Computed values

1. RhRuMgSi [F4̄3m], Ga at the Si position (Ga_Si), substitution level 1/8: HSE06 density of states within about 0.4 eV of the Fermi energy 0.249 states/eV per atom
2. LN-type zinc tin trioxide, Si at the O position (Si_O), substitution level 1/24: HSE06 calculated largest energy gap near the Fermi level 1.605 eV, calculated HOMO-LUMO energy gap ΔE_HL 1.069 eV [experimental value: undoped ZnSnO3 (R3c): band gap 3.4 eV]
3. Zn₃BeS₂Se₂ [R3m]: SevenNet-0 (machine-learned potential) arithmetic mean of the Voigt and Reuss shear moduli 29.49 GPa, Hill-averaged Young's modulus 77.31 GPa, C11 112.7 GPa, C12 47.70 GPa, C13 42.35 GPa, C33 123.4 GPa
4. VTiHfSe₆ [Cm], sheet, 1L: rVV10 heat of formation -0.9 eV/atom
5. sodium bisulfide [R3m], (112̄0)-oriented surface, 6.6 Å thick film: PBEsol EA 2.3 eV
6. ReTl₂Cl₂Br₄ [C2/m]: PBEsol+SOC (remark: not the ground state) calculated bandgap 0.4 eV
7. AlRu₄Ta₂Ti [P4/mmm], (110)-oriented surface, 4.4 Å thick film: HSEsol electron work function 4.7 eV
8. Ga₄Ti₂Sc [I4/mmm], (101)-oriented surface, 8.3 Å thick film: LDA density of states within about 0.2 eV of the Fermi energy 0.968 states/eV per atom